Computed values

Q: What does r2SCAN+rVV10 give for a surface O atom (bonded to 4 Zn; 1.5 Å below the adsorbate-free surface's top heavy atom) beside reacted SiHCl3 (split into Cl2HSi (on O) and Cl (on Zn)) on fluorinated wurtzite ZnO(10-10), with 11.9 F per nm² (coverage 0.75 per nm²) (remark: the surface is metastable, as it has a lower form; other products may be lower)?
A: The shortest bond length O-Zn is 1.90 Å and the longest bond length O-Zn is 2.06 Å.